Simulation summary

When tin tetrachloride (C2/c) (at a pressure of 3 GPa) is calculated with rVV10, the lowest optical phonon at the zone centre (negative if imaginary) is 50.34 cm⁻¹.
When Cu2PdZn4 (I4/mmm) is calculated with PET-OMAD-S (machine-learned potential), the elastic constant C44 is 76.92 GPa, the Poisson's ratio (Hill average) is 0.344, the longitudinal speed of sound in a polycrystal is 4.538 km/s, the transverse speed of sound in a polycrystal is 2.213 km/s and the elastic Debye temperature is 305.6 K.
When GePtS3Se (C2/m) is calculated with BLYP, the computed band gap is 0.7 eV.
We ran PET-MAD-S 1.6 (machine-learned potential) on GaAl<sub>4</sub>PAs<sub>4</sub> (Imm2) (at a pressure of 6 GPa) and found that its volume is 21 Å³ per atom.
We ran MS-PBEl on TaRhPt (P6<sub>3</sub>/mmc) (constrained to the TaRhCo lattice) and found that its density of states within about 0.2 eV of the Fermi level is 0.464 states/eV per atom.
When CoPdAgIn (Pmmm) (+1.5% [001]/[010] shear strain) is calculated with vdW-DF-C09 (remark: doubtful: it relaxed to a cell whose proportions differ from the given one's by over 8%), the net moment is 0.2 μB per atom.
We ran BEEF-vdW on Cs2HgBr (Cmcm) and found that its density of states within about 0.4 eV of the Fermi level is 0.522 states/eV per atom.
We ran GGA-PBEsol on Hg5SeTe4 (R3m) and found that its volume is 33 Å³ per atom.